Simulation summary

| crystal | case | functional | remark | segregation energy from the same sort of site in bulk MoSi₂ (negative if bound) at the most stable site [eV] |
|---|---|---|---|---|
| Co_Si at the (112)[1-10] STGB in C11b MoSi₂ | number of solute atoms per unit GB area = 1.22 nm⁻² | GGA-PBEsol | not checked against measurements | -1.43 |